DFT results

compound; symmetry; case; theory; E(ε) − E(0) [meV atom⁻¹]; applied uniaxial stress (σ > 0 for tension) [GPa]
Ag6La2Ca; P6/mmm; uniaxial [11-20] strain of -2.4%, laterally clamped; PET-OMat-S (machine-learned potential); 4.189; -2.295